DFT results

When S substituting for Si at the (101) twin boundary in MnP-type NiSi (substituting on the most open Si site, one solute atom per 1.01 nm²) is calculated with r2SCAN (remark: not checked against measurements), the segregation energy from a substitutional site in bulk NiSi (negative if bound) is -0.31 eV.